Calculated properties

When tetragonal Zr4AuAg [P4/mmm, No. 123] is calculated with PBEsol, the formation energy is -0.3 eV per atom.

When a 2D form of hexagonal VSe2 (vanadium(IV) selenide) [P63/mmc, No. 194] (2-layer-thick film) is calculated with rVV10, the cleavage energy is 0.5 J/m².